{"formula": "Ga2 Rh1 Y6", "sg": "P-62m", "xc": "r2SCAN", "real dielectric function ε1(633 nm)": -0.51, "ε2 at 633 nm": 12}
{"formula": "La2RuIr3", "sg": "P63/mmc", "xc": "r2SCAN", "real dielectric function ε1(633 nm)": -3.1, "ε2 at 633 nm": 33}
{"formula": "Al2 Fe1 Rh4 Zn1", "sg": "P4/mmm", "xc": "r2SCAN", "real dielectric function ε1(633 nm)": 5.8, "ε2 at 633 nm": 24}
{"formula": "cobalt(II) phosphide", "sg": "P-4m2", "xc": "r2SCAN", "real dielectric function ε1(633 nm)": 6.9, "ε2 at 633 nm": 27}
{"formula": "BaMgAuGa2", "sg": "Imm2", "xc": "r2SCAN", "real dielectric function ε1(633 nm)": 6.5, "ε2 at 633 nm": 29}
{"formula": "ordered Zr2Te2.5Se0.5", "sg": "C2/m", "xc": "r2SCAN+rVV10", "real dielectric function ε1(633 nm)": -0.72, "ε2 at 633 nm": 17}
{"formula": "pyrochlore Cu2Hg2SF6", "xc": "r2SCAN", "real dielectric function ε1(633 nm)": 3.2, "ε2 at 633 nm": 0.77}
{"formula": "C2 La2 Mo1", "sg": "P4_2/mnm", "xc": "r2SCAN", "real dielectric function ε1(633 nm)": 3.5, "ε2 at 633 nm": 21}
{"formula": "Ag1 Al3 Mg2", "sg": "R-3m", "xc": "r2SCAN", "real dielectric function ε1(633 nm)": -22, "ε2 at 633 nm": 24}
{"formula": "Al1 Cu1 Ga1", "sg": "P4/nmm", "xc": "r2SCAN", "real dielectric function ε1(633 nm)": -0.25, "ε2 at 633 nm": 12}
{"formula": "Cu4 Ge3 In1 Sr2", "sg": "P-4m2", "xc": "r2SCAN", "real dielectric function ε1(633 nm)": -7.9, "ε2 at 633 nm": 13}
{"formula": "Cr1 O2 Sn1", "sg": "R-3m", "xc": "r2SCAN+U", "real dielectric function ε1(633 nm)": -5.1, "ε2 at 633 nm": 1.8}
{"formula": "Ag2 Al3", "sg": "R-3m", "xc": "r2SCAN", "real dielectric function ε1(633 nm)": -23, "ε2 at 633 nm": 22}
{"formula": "Al1 Ge2 La1 Ti1", "sg": "I-4m2", "xc": "r2SCAN", "real dielectric function ε1(633 nm)": 1.9, "ε2 at 633 nm": 22}
{"formula": "In5Sb", "sg": "Amm2", "xc": "r2SCAN", "real dielectric function ε1(633 nm)": -32, "ε2 at 633 nm": 25}
{"formula": "AuCu3-type LaPd3", "xc": "r2SCAN", "real dielectric function ε1(633 nm)": 26, "ε2 at 633 nm": 14}
{"formula": "Ga1 La1 Zn11", "sg": "C2/m", "xc": "r2SCAN", "real dielectric function ε1(633 nm)": -19, "ε2 at 633 nm": 46}
{"formula": "La3AuGa2", "sg": "P4/mmm", "xc": "r2SCAN", "real dielectric function ε1(633 nm)": -6.1, "ε2 at 633 nm": 20}
{"formula": "LaRhS", "sg": "P-6m2", "xc": "r2SCAN", "real dielectric function ε1(633 nm)": 8.6, "ε2 at 633 nm": 14}
{"formula": "Al3 Ba1 Cu2", "sg": "Cmcm", "xc": "r2SCAN", "real dielectric function ε1(633 nm)": 2.3, "ε2 at 633 nm": 26}
{"formula": "ordered ScMg1.5Zn0.5Au", "sg": "P-4m2", "xc": "r2SCAN", "real dielectric function ε1(633 nm)": -3.7, "ε2 at 633 nm": 11}
{"formula": "Al2 Pt3 Y1", "sg": "P6_3/mmc", "xc": "r2SCAN", "real dielectric function ε1(633 nm)": -3.1, "ε2 at 633 nm": 11}
{"formula": "Ru3AlSi2", "sg": "P4/mmm", "xc": "r2SCAN", "real dielectric function ε1(633 nm)": 7.4, "ε2 at 633 nm": 5.5}
{"formula": "Y4RuIn2", "sg": "C2/m", "xc": "r2SCAN", "real dielectric function ε1(633 nm)": -1.8, "ε2 at 633 nm": 17}